AgAu$_2$CuGe$_8$P$_8$ [P2] by PBEsol (remark: doubtful: the cell and its end members may not have kept one structure) -> energy of mixing from AuAgGe4P4 and AuCuGe4P4 in the P2/c structure 1.263 meV/atom